Relaxed structures from a DFT study of the etch step (*N)2(*NH)Hf(NH2) + HF(g) → (*N)2(*NH)HfF + NH3(g) (HF replacing NH2; Hf in place of the reacting Si atom; the site also has a dative bond to *NH) on β-Si3N4(0001) with 6.0 NH2 and 6.0 NH per nm²

They can include metastable forms, forms that only their symmetry keeps from distorting, and reference structures, such as a clean host or a free molecule. Many lattices were held, and may come from another functional. Learned potentials proposed many of the starting structures, and made any amorphous part.

A slab (1 F, 46 H, 1 Hf, 69 N and 44 Si atoms), relaxed in r2SCAN+rVV10 with the first 60 atoms held:
161
Lattice="13.1581 0 0 -6.5791 11.3953 0 0 0 25" pbc="T T F"
H 10.907 0.976 6
H 6.859 1.361 6
H 1.971 1.461 6
H 4.328 4.775 6
H 0.28 5.159 6
H 8.55 5.26 6
H -2.251 8.573 6
H 6.859 8.958 6
H 1.971 9.058 6
H 4.546 1.866 6.36
H -0.657 2.727 6.36
H 9.269 3.005 6.359
H -2.033 5.664 6.36
H 5.922 6.525 6.36
H 2.689 6.803 6.359
H 4.546 9.463 6.36
H -0.657 10.323 6.36
H -3.89 10.602 6.359
N 8.772 0 7.197
Si 10.487 0.212 7.197
Si 7.731 1.379 7.197
Si 1.52 2.207 7.197
N -0.203 2.392 7.197
N 4.609 2.426 7.197
N 8.752 2.779 7.197
N 2.193 3.798 7.197
Si 3.908 4.011 7.197
Si 1.152 5.177 7.197
Si 8.099 6.006 7.197
N -1.97 6.225 7.197
N 6.376 6.191 7.197
N 2.173 6.577 7.197
N -4.386 7.597 7.197
Si -2.672 7.809 7.197
Si 7.731 8.975 7.197
Si 1.52 9.804 7.197
N -0.203 9.989 7.197
N 4.609 10.023 7.197
N -4.406 10.375 7.197
N 4.386 0 8.649
N 10.985 1.02 8.649
N 1.97 1.372 8.649
N 6.783 1.406 8.649
Si 5.059 1.591 8.649
Si -1.152 2.42 8.649
Si 9.251 3.586 8.649
N -2.193 3.799 8.649
N 4.406 4.818 8.649
N 0.203 5.205 8.649
N 8.549 5.171 8.649
Si -1.52 5.389 8.649
Si 5.427 6.218 8.649
Si 2.672 7.384 8.649
N 4.386 7.597 8.649
N -2.173 8.617 8.649
N 1.97 8.969 8.649
N 6.782 9.003 8.649
Si 5.059 9.188 8.649
Si -1.152 10.017 8.649
Si -3.908 11.183 8.649
N 8.767 0.012 10.135
Si 10.492 0.213 10.105
Si 7.734 1.403 10.106
Si 1.507 2.201 10.115
N -0.219 2.399 10.091
N 4.614 2.416 10.091
N 8.749 2.81 10.104
Si 3.91 4.006 10.112
Si 1.157 5.184 10.117
Si 8.079 5.999 10.102
N -1.946 6.215 10.101
N 6.355 6.192 10.099
N 2.18 6.593 10.097
N 8.77 7.582 10.134
Si -2.666 7.791 10.096
Si 7.739 8.969 10.096
Si 1.518 9.812 10.096
N -0.205 9.978 10.084
N 4.614 10.017 10.091
N -4.357 10.324 10.067
N 2.196 3.799 10.151
N 1.978 1.302 11.468
Si 5.053 1.563 11.527
N -2.172 8.607 11.548
Si -1.139 9.986 11.537
Si -3.882 11.177 11.484
N 10.972 1.024 11.554
N 6.783 1.436 11.57
Si -1.146 2.421 11.563
Si 9.253 3.625 11.562
N -2.194 3.815 11.644
N 4.413 4.8 11.583
N 0.234 5.212 11.586
N 8.525 5.196 11.572
Si -1.485 5.391 11.569
Si 5.41 6.215 11.561
Si 2.666 7.405 11.554
N 4.389 7.611 11.649
N 1.965 8.988 11.553
N 6.807 9.066 11.562
Si 5.077 9.202 11.554
N -2.167 11.358 11.612
N -0.16 2.398 12.928
N 4.424 2.374 12.898
N -2.029 6.274 12.937
N 6.429 6.288 12.937
N 2.161 6.537 12.933
N -0.14 10.009 12.927
N 4.566 10.071 12.931
Si 10.49 0.252 13.028
Si 7.737 1.384 13.013
N 8.753 2.753 12.955
Si 8.126 6.081 13.01
Si -2.676 7.847 13.011
Si 7.721 9.061 13.034
Si 1.559 9.817 13.015
N -4.42 10.488 12.997
Si 3.909 4.015 13.066
Si 1.153 5.139 13.078
N 8.771 0.018 13.192
N -4.387 7.688 13.175
N 2.241 3.85 13.38
Hf 1.724 1.836 13.453
H 9.53 2.681 13.617
H -2.43 5.643 13.631
H 6.101 7.006 13.586
H 4.212 9.439 13.647
H -3.616 10.304 13.606
H -0.531 10.636 13.625
H 4.891 2.007 13.719
H -0.631 2.878 13.692
H 2.863 6.612 13.662
N 6.723 1.409 14.45
H 5.518 5.117 14.402
N 8.689 5.257 14.421
N -2.23 8.773 14.418
N 2.093 8.983 14.434
N 6.73 8.981 14.447
N 10.921 1.119 14.455
H 8.432 4.283 14.513
N 4.651 4.601 14.512
N 0.142 5.173 14.461
H -0.568 5.873 14.596
H 1.7 8.066 14.606
H -1.234 8.881 14.568
H 6.137 9.785 14.615
H 11.906 1.207 14.695
H 6.485 2.345 14.772
H 4.051 0.512 15.011
F 0.733 1.264 15.138
H 7.173 0.927 15.22
N 3.29 1.153 15.226
H 4.04 5.057 15.176
H 10.385 0.843 15.268
H 0.461 4.732 15.308
H 8.568 5.757 15.291
H -2.677 8.425 15.258
H 7.264 8.767 15.281
H 2.11 9.544 15.275
H 3.708 1.964 15.676
H 2.653 0.715 15.885

A slab (1 F, 46 H, 1 Hf, 69 N and 44 Si atoms), relaxed in r2SCAN+rVV10 with the first 60 atoms held:
161
Lattice="13.1581 0 0 -6.5791 11.3953 0 0 0 25" pbc="T T F"
H 10.907 0.976 6
H 6.859 1.361 6
H 1.971 1.461 6
H 4.328 4.775 6
H 0.28 5.159 6
H 8.55 5.26 6
H -2.251 8.573 6
H 6.859 8.958 6
H 1.971 9.058 6
H 4.546 1.866 6.36
H -0.657 2.727 6.36
H 9.269 3.005 6.359
H -2.033 5.664 6.36
H 5.922 6.525 6.36
H 2.689 6.803 6.359
H 4.546 9.463 6.36
H -0.657 10.323 6.36
H -3.89 10.602 6.359
N 8.772 0 7.197
Si 10.487 0.212 7.197
Si 7.731 1.379 7.197
Si 1.52 2.207 7.197
N -0.203 2.392 7.197
N 4.609 2.426 7.197
N 8.752 2.779 7.197
N 2.193 3.798 7.197
Si 3.908 4.011 7.197
Si 1.152 5.177 7.197
Si 8.099 6.006 7.197
N -1.97 6.225 7.197
N 6.376 6.191 7.197
N 2.173 6.577 7.197
N -4.386 7.597 7.197
Si -2.672 7.809 7.197
Si 7.731 8.975 7.197
Si 1.52 9.804 7.197
N -0.203 9.989 7.197
N 4.609 10.023 7.197
N -4.406 10.375 7.197
N 4.386 0 8.649
N 10.985 1.02 8.649
N 1.97 1.372 8.649
N 6.783 1.406 8.649
Si 5.059 1.591 8.649
Si -1.152 2.42 8.649
Si 9.251 3.586 8.649
N -2.193 3.799 8.649
N 4.406 4.818 8.649
N 0.203 5.205 8.649
N 8.549 5.171 8.649
Si -1.52 5.389 8.649
Si 5.427 6.218 8.649
Si 2.672 7.384 8.649
N 4.386 7.597 8.649
N -2.173 8.617 8.649
N 1.97 8.969 8.649
N 6.782 9.003 8.649
Si 5.059 9.188 8.649
Si -1.152 10.017 8.649
Si -3.908 11.183 8.649
N 8.763 0.019 10.132
Si 10.488 0.214 10.106
Si 7.724 1.409 10.118
Si 1.51 2.209 10.095
N -0.217 2.394 10.105
N 4.607 2.412 10.099
N 8.752 2.808 10.104
N 2.197 3.805 10.144
Si 3.914 4.004 10.108
Si 1.16 5.192 10.113
Si 8.084 5.996 10.103
N -1.953 6.211 10.097
N 6.36 6.194 10.094
N 2.182 6.598 10.101
N 8.77 7.579 10.134
Si -2.669 7.791 10.096
Si 7.735 8.962 10.095
Si 1.518 9.818 10.096
N -0.207 9.979 10.089
N 4.612 10.019 10.091
N -4.358 10.314 10.059
N 2.015 1.295 11.42
Si -1.141 9.982 11.543
Si -3.874 11.152 11.475
N 10.981 1.011 11.561
N 6.767 1.455 11.583
Si 5.038 1.565 11.551
Si -1.139 2.398 11.592
Si 9.26 3.615 11.565
N 4.431 4.801 11.57
N 0.23 5.224 11.578
N 8.541 5.192 11.566
Si -1.492 5.379 11.558
Si 5.419 6.225 11.555
Si 2.667 7.426 11.556
N 4.39 7.615 11.644
N -2.174 8.601 11.551
N 1.958 8.999 11.554
N 6.804 9.061 11.561
Si 5.075 9.209 11.558
N -2.169 11.354 11.615
N -2.177 3.796 11.654
N 4.332 2.352 12.944
N -2.035 6.249 12.925
N 6.439 6.279 12.923
N -0.159 9.99 12.941
N 4.556 10.073 12.94
Si 10.452 0.246 13.025
N -0.168 2.347 13.008
N 8.756 2.76 12.954
Si 3.915 4.056 13.049
Si 8.13 6.068 13.008
N 2.16 6.587 12.952
Si -2.675 7.823 13.006
Si 7.722 9.043 13.032
Si 1.541 9.824 13.022
N -4.43 10.468 12.973
Si 7.716 1.408 13.053
Si 1.149 5.203 13.058
N 8.742 0.023 13.152
N -4.382 7.674 13.173
Hf 1.795 1.928 13.336
N 2.239 3.915 13.31
H 9.527 2.674 13.62
H -2.445 5.621 13.617
H 2.913 6.56 13.638
H 6.095 6.96 13.602
H 4.163 9.437 13.635
H -3.668 10.384 13.647
H -0.522 3.049 13.664
H -0.604 10.488 13.706
H 4.871 2.041 13.755
N 10.836 1.135 14.449
N 4.561 4.816 14.44
N 0.12 5.142 14.442
N 8.688 5.25 14.423
N 2.099 9.023 14.445
N 6.73 8.958 14.44
N 6.825 1.592 14.499
H 8.468 4.267 14.516
H 5.528 5.101 14.485
N -2.184 8.652 14.458
H -0.576 5.862 14.567
H 1.791 8.077 14.617
H -1.179 8.663 14.603
H 6.072 9.715 14.573
H 11.798 1.336 14.674
H 6.609 2.536 14.789
H 6.233 0.919 14.991
F 2.108 1.262 15.171
H 10.286 0.903 15.265
H 4.169 4.547 15.331
H 0.59 4.912 15.308
H 8.569 5.749 15.294
H -2.636 8.231 15.263
H 7.255 8.792 15.291
H 2.075 9.591 15.282
H -2.138 10.479 15.529
N 4.673 -0.001 15.915
H 3.813 0.546 15.861
H -1.698 11.262 16.9

A slab (1 F, 43 H, 1 Hf, 68 N and 44 Si atoms), relaxed in r2SCAN+rVV10 with the first 60 atoms held:
157
Lattice="13.1581 0 0 -6.5791 11.3953 0 0 0 25" pbc="T T F"
H 10.907 0.976 6
H 6.859 1.361 6
H 1.971 1.461 6
H 4.328 4.775 6
H 0.28 5.159 6
H 8.55 5.26 6
H -2.251 8.573 6
H 6.859 8.958 6
H 1.971 9.058 6
H 4.546 1.866 6.36
H -0.657 2.727 6.36
H 9.269 3.005 6.359
H -2.033 5.664 6.36
H 5.922 6.525 6.36
H 2.689 6.803 6.359
H 4.546 9.463 6.36
H -0.657 10.323 6.36
H -3.89 10.602 6.359
N 8.772 0 7.197
Si 10.487 0.212 7.197
Si 7.731 1.379 7.197
Si 1.52 2.207 7.197
N -0.203 2.392 7.197
N 4.609 2.426 7.197
N 8.752 2.779 7.197
N 2.193 3.798 7.197
Si 3.908 4.011 7.197
Si 1.152 5.177 7.197
Si 8.099 6.006 7.197
N -1.97 6.225 7.197
N 6.376 6.191 7.197
N 2.173 6.577 7.197
N -4.386 7.597 7.197
Si -2.672 7.809 7.197
Si 7.731 8.975 7.197
Si 1.52 9.804 7.197
N -0.203 9.989 7.197
N 4.609 10.023 7.197
N -4.406 10.375 7.197
N 4.386 0 8.649
N 10.985 1.02 8.649
N 1.97 1.372 8.649
N 6.783 1.406 8.649
Si 5.059 1.591 8.649
Si -1.152 2.42 8.649
Si 9.251 3.586 8.649
N -2.193 3.799 8.649
N 4.406 4.818 8.649
N 0.203 5.205 8.649
N 8.549 5.171 8.649
Si -1.52 5.389 8.649
Si 5.427 6.218 8.649
Si 2.672 7.384 8.649
N 4.386 7.597 8.649
N -2.173 8.617 8.649
N 1.97 8.969 8.649
N 6.782 9.003 8.649
Si 5.059 9.188 8.649
Si -1.152 10.017 8.649
Si -3.908 11.183 8.649
N 8.765 0.02 10.139
Si 10.491 0.214 10.107
Si 7.726 1.41 10.113
Si 1.51 2.207 10.096
N -0.219 2.397 10.106
N 4.61 2.413 10.099
N 8.754 2.808 10.107
N 2.197 3.804 10.145
Si 3.914 4.004 10.11
Si 1.159 5.19 10.114
Si 8.084 5.996 10.103
N -1.952 6.211 10.099
N 6.36 6.191 10.094
N 2.182 6.596 10.1
N 8.77 7.578 10.132
Si -2.668 7.791 10.097
Si 7.737 8.961 10.094
Si 1.518 9.818 10.095
N -0.205 9.981 10.085
N 4.612 10.018 10.091
N -4.358 10.314 10.057
N 2.013 1.292 11.418
Si 5.033 1.562 11.549
N -2.171 8.601 11.547
Si -1.14 9.98 11.539
Si -3.875 11.15 11.475
N 10.983 1.014 11.565
N 6.767 1.454 11.578
Si -1.137 2.406 11.595
Si 9.259 3.619 11.568
N 4.434 4.795 11.575
N 0.23 5.223 11.58
N 8.54 5.192 11.568
Si -1.491 5.391 11.567
Si 5.421 6.22 11.557
Si 2.67 7.42 11.553
N 4.392 7.61 11.641
N 1.964 8.996 11.551
N 6.805 9.059 11.558
Si 5.078 9.202 11.554
N -2.168 11.353 11.611
N -2.179 3.804 11.665
N 4.339 2.35 12.942
N -2.024 6.271 12.935
N 6.442 6.279 12.924
N 2.165 6.583 12.949
N -0.149 9.999 12.929
N 4.555 10.064 12.935
Si 10.466 0.24 13.026
Si 7.723 1.387 13.024
N -0.168 2.359 13.011
N 8.748 2.751 12.955
Si 8.135 6.074 13.01
Si -2.671 7.847 13.02
Si 7.724 9.047 13.031
Si 1.545 9.814 13.018
N -4.433 10.47 12.969
Si 3.92 4.05 13.058
Si 1.154 5.198 13.06
N 8.753 0.016 13.179
N -4.381 7.678 13.173
Hf 1.795 1.922 13.339
N 2.244 3.912 13.315
H 9.517 2.67 13.625
H -2.425 5.643 13.632
H 2.92 6.555 13.633
H 6.098 6.963 13.6
H 4.171 9.426 13.632
H -3.673 10.39 13.65
H -0.51 3.076 13.659
H -0.576 10.57 13.652
H 4.793 1.96 13.77
N 6.709 1.424 14.441
N 4.569 4.812 14.446
N 0.124 5.142 14.443
N 8.692 5.249 14.42
N -2.222 8.75 14.425
N 2.097 9.007 14.441
N 6.727 8.961 14.437
N 10.861 1.125 14.454
H 8.442 4.275 14.524
H 5.532 5.108 14.49
H 11.83 1.351 14.627
H -0.557 5.874 14.576
H 1.782 8.062 14.609
H -1.237 8.846 14.63
H 6.083 9.73 14.572
H 6.493 2.346 14.806
F 2.128 1.237 15.145
H 7.031 0.844 15.205
H 10.393 0.805 15.292
H 4.168 4.564 15.338
H 0.591 4.895 15.306
H 8.613 5.756 15.29
H -2.744 8.512 15.257
H 7.252 8.791 15.286
H 2.101 9.563 15.285

A slab (1 F, 46 H, 1 Hf, 69 N and 44 Si atoms), relaxed in r2SCAN+rVV10 with the first 60 atoms held:
161
Lattice="13.1581 0 0 -6.5791 11.3953 0 0 0 25" pbc="T T F"
H 10.907 0.976 6
H 6.859 1.361 6
H 1.971 1.461 6
H 4.328 4.775 6
H 0.28 5.159 6
H 8.55 5.26 6
H -2.251 8.573 6
H 6.859 8.958 6
H 1.971 9.058 6
H 4.546 1.866 6.36
H -0.657 2.727 6.36
H 9.269 3.005 6.359
H -2.033 5.664 6.36
H 5.922 6.525 6.36
H 2.689 6.803 6.359
H 4.546 9.463 6.36
H -0.657 10.323 6.36
H -3.89 10.602 6.359
N 8.772 0 7.197
Si 10.487 0.212 7.197
Si 7.731 1.379 7.197
Si 1.52 2.207 7.197
N -0.203 2.392 7.197
N 4.609 2.426 7.197
N 8.752 2.779 7.197
N 2.193 3.798 7.197
Si 3.908 4.011 7.197
Si 1.152 5.177 7.197
Si 8.099 6.006 7.197
N -1.97 6.225 7.197
N 6.376 6.191 7.197
N 2.173 6.577 7.197
N -4.386 7.597 7.197
Si -2.672 7.809 7.197
Si 7.731 8.975 7.197
Si 1.52 9.804 7.197
N -0.203 9.989 7.197
N 4.609 10.023 7.197
N -4.406 10.375 7.197
N 4.386 0 8.649
N 10.985 1.02 8.649
N 1.97 1.372 8.649
N 6.783 1.406 8.649
Si 5.059 1.591 8.649
Si -1.152 2.42 8.649
Si 9.251 3.586 8.649
N -2.193 3.799 8.649
N 4.406 4.818 8.649
N 0.203 5.205 8.649
N 8.549 5.171 8.649
Si -1.52 5.389 8.649
Si 5.427 6.218 8.649
Si 2.672 7.384 8.649
N 4.386 7.597 8.649
N -2.173 8.617 8.649
N 1.97 8.969 8.649
N 6.782 9.003 8.649
Si 5.059 9.188 8.649
Si -1.152 10.017 8.649
Si -3.908 11.183 8.649
N 8.768 0.013 10.134
Si 10.492 0.213 10.106
Si 7.734 1.403 10.105
Si 1.508 2.202 10.115
N -0.22 2.401 10.095
N 4.613 2.415 10.09
N 8.747 2.81 10.104
N 2.195 3.799 10.147
Si 3.909 4.006 10.111
Si 1.156 5.185 10.118
Si 8.078 6 10.102
N -1.949 6.214 10.1
N 6.354 6.19 10.1
N 2.18 6.593 10.097
N 8.769 7.582 10.133
Si -2.667 7.79 10.096
Si 7.74 8.97 10.096
Si 1.519 9.813 10.096
N -0.204 9.977 10.084
N 4.616 10.019 10.092
N -4.357 10.325 10.067
N 1.974 1.302 11.469
Si 5.053 1.56 11.524
Si 2.669 7.409 11.55
N -2.171 8.602 11.549
Si -1.14 9.983 11.535
Si -3.88 11.178 11.484
N 10.969 1.024 11.558
N 6.783 1.436 11.569
Si -1.151 2.425 11.563
Si 9.246 3.625 11.562
N -2.2 3.815 11.644
N 4.412 4.794 11.582
N 0.232 5.211 11.586
N 8.52 5.197 11.572
Si -1.485 5.39 11.568
Si 5.406 6.21 11.563
N 4.392 7.611 11.644
N 1.969 8.992 11.552
N 6.812 9.07 11.565
Si 5.081 9.201 11.554
N -2.166 11.356 11.603
N -0.176 2.414 12.942
N 4.419 2.36 12.899
N -2.039 6.265 12.939
N 6.421 6.281 12.943
N 2.16 6.544 12.923
N -0.143 10.007 12.925
N 4.569 10.069 12.931
Si 10.485 0.244 13.027
Si 7.732 1.38 13.015
N 8.747 2.752 12.955
Si 8.119 6.083 13.009
Si -2.677 7.844 13.013
Si 7.726 9.067 13.038
Si 1.554 9.813 13.017
N -4.408 10.493 13.002
Si 3.895 4.002 13.058
Si 1.162 5.149 13.084
N 8.767 0.016 13.191
N -4.389 7.688 13.173
N 2.227 3.84 13.349
Hf 1.702 1.824 13.453
H 9.518 2.694 13.623
H -2.477 5.636 13.614
H 6.089 6.995 13.594
H -3.604 10.311 13.612
H -0.547 10.612 13.634
H 4.891 1.983 13.714
H -0.744 2.705 13.733
H 2.806 6.682 13.692
H 4.235 9.437 13.655
H 5.521 5.044 14.401
N 8.688 5.256 14.419
N -2.228 8.764 14.419
N 2.077 8.982 14.441
N 6.733 8.979 14.449
N 10.926 1.095 14.467
N 6.721 1.41 14.451
H 8.415 4.287 14.518
N 4.631 4.57 14.522
N 0.261 5.325 14.538
H -0.584 5.879 14.492
H 1.652 8.087 14.648
H -1.232 8.861 14.577
H 6.175 9.802 14.642
H 11.908 1.078 14.742
H 6.494 2.345 14.784
F 0.699 1.068 15.059
H 0.12 4.5 15.104
H 4.031 5.123 15.122
H 7.146 0.902 15.218
H 10.343 0.848 15.258
H 3.887 0.895 15.347
H 8.58 5.762 15.288
H -2.682 8.424 15.259
H 7.267 8.732 15.274
H 2.129 9.56 15.27
N 3.199 1.643 15.368
H 3.704 2.514 15.537
H 2.558 1.461 16.135

A slab (1 F, 46 H, 1 Hf, 69 N and 44 Si atoms), relaxed in r2SCAN+rVV10 with the first 60 atoms held:
161
Lattice="13.1581 0 0 -6.5791 11.3953 0 0 0 25" pbc="T T F"
H 10.907 0.976 6
H 6.859 1.361 6
H 1.971 1.461 6
H 4.328 4.775 6
H 0.28 5.159 6
H 8.55 5.26 6
H -2.251 8.573 6
H 6.859 8.958 6
H 1.971 9.058 6
H 4.546 1.866 6.36
H -0.657 2.727 6.36
H 9.269 3.005 6.359
H -2.033 5.664 6.36
H 5.922 6.525 6.36
H 2.689 6.803 6.359
H 4.546 9.463 6.36
H -0.657 10.323 6.36
H -3.89 10.602 6.359
N 8.772 0 7.197
Si 10.487 0.212 7.197
Si 7.731 1.379 7.197
Si 1.52 2.207 7.197
N -0.203 2.392 7.197
N 4.609 2.426 7.197
N 8.752 2.779 7.197
N 2.193 3.798 7.197
Si 3.908 4.011 7.197
Si 1.152 5.177 7.197
Si 8.099 6.006 7.197
N -1.97 6.225 7.197
N 6.376 6.191 7.197
N 2.173 6.577 7.197
N -4.386 7.597 7.197
Si -2.672 7.809 7.197
Si 7.731 8.975 7.197
Si 1.52 9.804 7.197
N -0.203 9.989 7.197
N 4.609 10.023 7.197
N -4.406 10.375 7.197
N 4.386 0 8.649
N 10.985 1.02 8.649
N 1.97 1.372 8.649
N 6.783 1.406 8.649
Si 5.059 1.591 8.649
Si -1.152 2.42 8.649
Si 9.251 3.586 8.649
N -2.193 3.799 8.649
N 4.406 4.818 8.649
N 0.203 5.205 8.649
N 8.549 5.171 8.649
Si -1.52 5.389 8.649
Si 5.427 6.218 8.649
Si 2.672 7.384 8.649
N 4.386 7.597 8.649
N -2.173 8.617 8.649
N 1.97 8.969 8.649
N 6.782 9.003 8.649
Si 5.059 9.188 8.649
Si -1.152 10.017 8.649
Si -3.908 11.183 8.649
N 8.764 0.02 10.142
Si 10.491 0.214 10.108
Si 7.725 1.411 10.114
Si 1.51 2.209 10.093
N -0.219 2.398 10.105
N 4.609 2.412 10.1
N 8.754 2.809 10.107
N 2.197 3.805 10.144
Si 3.914 4.005 10.112
Si 1.159 5.192 10.114
Si 8.084 5.996 10.102
N -1.951 6.211 10.099
N 6.361 6.192 10.092
N 2.183 6.597 10.101
N 8.771 7.579 10.133
Si -2.667 7.79 10.097
Si 7.736 8.961 10.094
Si 1.518 9.816 10.097
N -0.205 9.98 10.084
N 4.612 10.019 10.091
N -4.356 10.311 10.056
N 2.01 1.289 11.413
Si 5.03 1.558 11.549
N -2.168 8.599 11.548
Si -1.139 9.978 11.539
Si -3.875 11.148 11.472
N 10.983 1.015 11.564
N 6.765 1.459 11.581
Si -1.138 2.407 11.592
Si 9.261 3.621 11.566
N 4.438 4.793 11.577
N 0.233 5.224 11.582
N 8.54 5.194 11.568
Si -1.489 5.391 11.568
Si 5.422 6.221 11.555
Si 2.672 7.419 11.556
N 4.393 7.612 11.639
N 1.963 8.995 11.554
N 6.806 9.064 11.559
Si 5.079 9.204 11.555
N -2.167 11.349 11.607
N -2.178 3.805 11.662
N 4.325 2.334 12.943
N -2.026 6.268 12.937
N 6.444 6.293 12.918
N -0.149 10.006 12.929
N 4.556 10.067 12.936
Si 10.466 0.243 13.027
Si 7.724 1.393 13.023
N -0.166 2.358 13.005
N 8.755 2.752 12.951
Si 8.134 6.078 13.008
N 2.175 6.578 12.953
Si -2.669 7.846 13.021
Si 7.726 9.05 13.031
Si 1.545 9.817 13.021
N -4.429 10.475 12.971
Si 3.93 4.047 13.066
Si 1.16 5.195 13.06
N 8.752 0.02 13.186
N -4.379 7.681 13.173
Hf 1.794 1.92 13.329
N 2.248 3.904 13.306
H 9.522 2.674 13.624
H -2.429 5.64 13.634
H 2.929 6.543 13.639
H 6.096 6.968 13.6
H 4.17 9.429 13.633
H -3.659 10.375 13.638
H -0.558 10.61 13.637
H -0.499 3.081 13.652
H 4.771 1.948 13.776
N 6.716 1.424 14.45
N 0.129 5.134 14.443
H 5.572 5.084 14.394
N 8.684 5.248 14.42
N -2.222 8.755 14.42
N 2.099 9.007 14.44
N 6.732 8.968 14.439
N 10.867 1.13 14.452
H 8.42 4.276 14.514
N 4.609 4.78 14.452
H 11.837 1.361 14.614
H -0.553 5.869 14.572
H 1.796 8.055 14.595
H -1.236 8.878 14.605
H 6.087 9.735 14.576
H 6.426 2.347 14.762
H 7.152 0.95 15.233
F 2.07 1.231 15.164
H 10.415 0.799 15.295
H 4.422 4.266 15.313
H 0.612 4.912 15.303
H 8.566 5.752 15.289
H -2.725 8.508 15.262
H 7.257 8.794 15.287
H 2.075 9.555 15.289
H 3.374 2.075 16.346
H 4.925 1.784 16.722
N 4.225 2.518 16.695
H 4.051 2.782 17.659

A slab (1 F, 46 H, 1 Hf, 69 N and 44 Si atoms), relaxed in r2SCAN+rVV10 with the first 60 atoms held:
161
Lattice="13.1581 0 0 -6.5791 11.3953 0 0 0 25" pbc="T T F"
H 10.907 0.976 6
H 6.859 1.361 6
H 1.971 1.461 6
H 4.328 4.775 6
H 0.28 5.159 6
H 8.55 5.26 6
H -2.251 8.573 6
H 6.859 8.958 6
H 1.971 9.058 6
H 4.546 1.866 6.36
H -0.657 2.727 6.36
H 9.269 3.005 6.359
H -2.033 5.664 6.36
H 5.922 6.525 6.36
H 2.689 6.803 6.359
H 4.546 9.463 6.36
H -0.657 10.323 6.36
H -3.89 10.602 6.359
N 8.772 0 7.197
Si 10.487 0.212 7.197
Si 7.731 1.379 7.197
Si 1.52 2.207 7.197
N -0.203 2.392 7.197
N 4.609 2.426 7.197
N 8.752 2.779 7.197
N 2.193 3.798 7.197
Si 3.908 4.011 7.197
Si 1.152 5.177 7.197
Si 8.099 6.006 7.197
N -1.97 6.225 7.197
N 6.376 6.191 7.197
N 2.173 6.577 7.197
N -4.386 7.597 7.197
Si -2.672 7.809 7.197
Si 7.731 8.975 7.197
Si 1.52 9.804 7.197
N -0.203 9.989 7.197
N 4.609 10.023 7.197
N -4.406 10.375 7.197
N 4.386 0 8.649
N 10.985 1.02 8.649
N 1.97 1.372 8.649
N 6.783 1.406 8.649
Si 5.059 1.591 8.649
Si -1.152 2.42 8.649
Si 9.251 3.586 8.649
N -2.193 3.799 8.649
N 4.406 4.818 8.649
N 0.203 5.205 8.649
N 8.549 5.171 8.649
Si -1.52 5.389 8.649
Si 5.427 6.218 8.649
Si 2.672 7.384 8.649
N 4.386 7.597 8.649
N -2.173 8.617 8.649
N 1.97 8.969 8.649
N 6.782 9.003 8.649
Si 5.059 9.188 8.649
Si -1.152 10.017 8.649
Si -3.908 11.183 8.649
N 8.762 0.021 10.133
Si 10.488 0.215 10.108
Si 7.727 1.411 10.112
Si 1.508 2.21 10.092
N -0.219 2.396 10.107
N 4.608 2.413 10.096
N 8.753 2.811 10.107
Si 3.916 4.005 10.113
Si 1.159 5.191 10.117
Si 8.082 5.995 10.103
N -1.948 6.21 10.102
N 6.358 6.191 10.096
N 2.183 6.596 10.102
N 8.771 7.577 10.13
Si -2.667 7.788 10.096
Si 7.736 8.959 10.095
Si 1.519 9.818 10.095
N -0.204 9.977 10.083
N 4.612 10.02 10.093
N -4.358 10.312 10.055
N 2.198 3.805 10.15
N 2.017 1.291 11.411
Si 5.035 1.556 11.539
N -2.172 8.601 11.546
Si -1.135 9.975 11.538
Si -3.87 11.148 11.468
N 10.967 1.021 11.56
N 6.766 1.459 11.574
Si -1.141 2.399 11.595
Si 9.261 3.619 11.569
N 4.437 4.79 11.584
N 0.235 5.216 11.587
N 8.536 5.192 11.57
Si -1.487 5.388 11.573
Si 5.417 6.222 11.56
Si 2.67 7.424 11.554
N 4.392 7.615 11.647
N 1.966 8.999 11.551
N 6.808 9.059 11.559
Si 5.08 9.211 11.56
N -2.164 11.347 11.606
N -2.177 3.804 11.669
N 4.331 2.336 12.923
N -2.022 6.273 12.94
N 6.436 6.293 12.933
N 2.155 6.58 12.943
N -0.148 9.996 12.931
N 4.58 10.09 12.934
Si 10.469 0.252 13.037
Si 7.721 1.393 13.02
N -0.16 2.325 13
N 8.749 2.755 12.956
Si 8.133 6.077 13.008
Si -2.675 7.846 13.014
Si 7.721 9.056 13.036
Si 1.551 9.82 13.02
N -4.424 10.482 12.974
Si 3.927 4.032 13.069
Si 1.153 5.189 13.072
N 8.749 0.023 13.168
N -4.384 7.681 13.162
Hf 1.798 1.91 13.321
N 2.249 3.904 13.346
H 9.52 2.678 13.625
H -2.426 5.643 13.635
H 6.111 7.018 13.576
H -3.625 10.322 13.597
H -0.548 10.615 13.632
H -0.587 2.91 13.722
H 2.862 6.645 13.67
H 4.325 9.468 13.697
H 4.77 1.948 13.758
N 6.699 1.424 14.434
H 5.52 5.186 14.407
N 8.694 5.256 14.419
N -2.248 8.77 14.42
N 2.09 9.013 14.447
N 10.833 1.132 14.473
H 8.433 4.285 14.526
N 4.675 4.635 14.486
N 0.133 5.159 14.458
N 6.751 8.973 14.459
H -0.558 5.881 14.591
H -1.261 8.899 14.598
H 1.702 8.106 14.663
H 11.78 1.08 14.837
H 6.419 2.348 14.752
H 6.299 9.833 14.757
H 7.089 0.922 15.223
H 10.2 0.882 15.224
H 7.283 8.618 15.245
N 2.202 1.133 15.315
H 0.56 4.862 15.323
H 4.095 4.9 15.266
H 8.599 5.765 15.288
H -2.726 8.457 15.256
H 2.175 9.593 15.27
H 2.826 0.338 15.416
H 0.968 0.628 15.723
F 0.004 0.247 15.981
H 2.491 1.807 16.02
